{"formula": "NiVO4", "sg": "C2/c", "case": "(110) surface, 13.6 Å film", "xc": "r2SCAN+rVV10", "remark": "doubtful: the run may have ended in a false, metastable or unconverged electronic or spin state", "vacuum work function [eV]": 7.88}
{"formula": "(112̄0)-oriented YHfCoAs₂ surface", "sg": "P6₃mc", "case": "8.0 Å film", "xc": "r2SCAN+rVV10", "vacuum work function [eV]": 3.80}